Simulation summary

The etch step (*Ge)GeF3 + H2O(g) → *GeH + GeF3(OH)(g) (H2O breaking the last Ge-Ge back bond; once the site has reacted with 2 F2) on Ge(111) with a single fluorine atom chemisorbed on each first-layer germanium atom (supercell cross-section 1.25 nm²) was studied in r2SCAN+rVV10 (remark: an adsorbed atom starts beneath the surface; its k-points omit Γ, so the gap may be too wide), where its highest occupied level of the slab (before the step, relative to vacuum) equals -7.66 eV and its lowest unoccupied level of the slab (before the step, relative to vacuum) equals -6.17 eV.
Within r2SCAN+rVV10, the reaction O-AlEt(OH)* + H2O → O-Al(OH)2* + C2H6 (co-reactant's ligand exchange; following O-H* + AlEt3 → O-AlEt2* + C2H6 and then O-AlEt2* + H2O → O-AlEt(OH)* + C2H6; the grafted Al is bonded to one O and one OH of the surface) on α-cristobalite SiO2(101) surface with 4.9 single silanol groups/nm² (slab area 1.63 nm² per cell) is found to have a highest occupied level of the slab (after the step, with any gaseous product gone, relative to vacuum) of -7.74 eV, a lowest unoccupied level of the slab (after the step, with any gaseous product gone, relative to vacuum) of -1.39 eV and a change in the cell's outward dipole (after the step, with any gaseous product gone, from the surface before the step) of 0.19 e Å.
The etch step *Zn + *OH + HF(g) + NH3(g) → *Zn-F + H2O(g) + NH3(g) (HF turning OH into H2O, with NH3 as the proton's relay) on wurtzite ZnO(0001) surface bearing 5.6 bridging OH groups per nm² (supercell cross-section 1.08 nm²) was studied in r2SCAN+rVV10 (remark: the polar slab has an unscreened field), where its highest occupied level of the slab (before the step, relative to vacuum) equals -4.23 eV, its lowest unoccupied level of the slab (before the step, relative to vacuum) equals -2.70 eV, its highest occupied level of the slab (after the step, with any gaseous product gone, relative to vacuum) equals -5.52 eV and its lowest unoccupied level of the slab (after the step, with any gaseous product gone, relative to vacuum) equals -3.96 eV.
The reaction O-H* + SiBr4 → O-SiBr3* + HBr (first ligand exchange) on hydroxylated α-Al2O3(0001) surface with 15.3 nm⁻² of bridging OH (slab area 1.37 nm² per cell) was studied in r2SCAN+rVV10, where its highest occupied level of the slab (before the step, relative to vacuum) equals -5.57 eV, its lowest unoccupied level of the slab (before the step, relative to vacuum) equals -0.60 eV, its highest occupied level of the slab (after the step, with any gaseous product gone, relative to vacuum) equals -6.15 eV and its lowest unoccupied level of the slab (after the step, with any gaseous product gone, relative to vacuum) equals -1.81 eV.
The etch step *Zr + *OH + HF(g) + NH3(g) → *Zr-F + H2O(g) + NH3(g) (HF turning OH into H2O, with NH3 as the proton's relay) on monoclinic ZrO2(001) carrying 7.5 bridging OH groups per nm² (supercell cross-section 1.07 nm²) was studied in r2SCAN+rVV10, where its highest occupied level of the slab (before the step, relative to vacuum) equals -7.10 eV, its lowest unoccupied level of the slab (before the step, relative to vacuum) equals -2.71 eV, its highest occupied level of the slab (after the step, with any gaseous product gone, relative to vacuum) equals -7.23 eV and its lowest unoccupied level of the slab (after the step, with any gaseous product gone, relative to vacuum) equals -2.77 eV.
Within r2SCAN+rVV10, the etch step (*C)3Si• + HCl(g) → (*C)3SiCl + H(g) (the dangling bond taking Cl from HCl) on 4H-SiC(0001), with one H on each top Si atom (0.98 nm² cell) (remark: on the hexagonally stacked one of this polytype's two terraces) is found to have a highest occupied level of the slab (after the step, with any gaseous product gone, relative to vacuum) of -6.28 eV, a lowest unoccupied level of the slab (after the step, with any gaseous product gone, relative to vacuum) of -3.46 eV and a change in the cell's outward dipole (after the step, with any gaseous product gone, from the surface before the step) of -0.08 e Å.
The etch step (*N)2Si(OH)2 + H2O(g) → (*N)Si(OH)3 + *NH (H2O breaking the Si-N back bond, with a neighbouring group of the surface as the proton's relay; once the site has reacted with 1 H2O) on a-Si3N4 (NH2 areal density = 4.3 nm⁻², NH areal density = 4.3 nm⁻²) (site: Si, initial bonds: O 1.63 Å, O 1.66 Å, N 1.75 Å, N 1.79 Å, bond broken: 1.75 Å, cell area: 1.16 nm²) was studied in r2SCAN+rVV10 (remark: its edge-sharing tetrahedra may be unusually reactive; one patch of a glass that a learned potential made; one site of one small amorphous model; the product has a lower form; the surface is metastable, as it has a lower form), where its highest occupied level of the slab (after the step, with any gaseous product gone, relative to vacuum) equals -5.29 eV, its lowest unoccupied level of the slab (after the step, with any gaseous product gone, relative to vacuum) equals -1.06 eV and its change in the cell's outward dipole (after the step, with any gaseous product gone, from the surface before the step) equals -0.20 e Å.
The etch step (*Si)SiBr3 + Cl2(g) → *SiCl + SiBr3Cl(g) (Cl2 breaking the last Si-Si back bond; once the site has reacted with 2 Br2) on bromine-passivated Si(100)-2×1 surface with one bromine atom on each dimer atom (supercell cross-section 1.18 nm²) was studied in r2SCAN+rVV10 (remark: includes the strain of a crowded layer; its k-points omit Γ, so the gap may be too wide), where its highest occupied level of the slab (before the step, relative to vacuum) equals -6.15 eV and its lowest unoccupied level of the slab (before the step, relative to vacuum) equals -4.56 eV.